When Ge2HfZrO6 (P4/mmm) is calculated with SevenNet-0 (machine-learned potential), the G_Hill is 48.33 GPa, the isotropic Young's modulus in the Voigt–Reuss–Hill (VRH) scheme is 132.4 GPa, the elastic constant C11 is 233.7 GPa, the elastic constant C12 is 183.2 GPa, the elastic constant C13 is 90.37 GPa and the elastic constant C33 is 325.8 GPa.

When In2GaP3 (Imm2) is calculated with PET-MAD-S 1.6 (machine-learned potential), the G_Hill is 36.62 GPa, the isotropic Young's modulus in the Voigt–Reuss–Hill (VRH) scheme is 93.27 GPa, the Voigt-Reuss-Hill Poisson ratio ν_VRH is 0.273, the calculated Vickers hardness (empirical relation) is 5.530 GPa, the polycrystalline P-wave velocity is 5.071 km/s and the v_t (polycrystal) is 2.832 km/s.